According to DFT-r2SCAN, an O atom (bonded to 1 In and 3 Zn at 1.97 to 2.12 Å) in amorphous InGaZnO4 (cooled at 3 K/ps) (defect-free, quenched sample 1) (remark: such values missed their lab check; a learned potential made the glass) has a ¹⁷O quadrupolar coupling constant C_Q of 2.67 MHz and a quadrupolar asymmetry parameter ηQ of 0.76.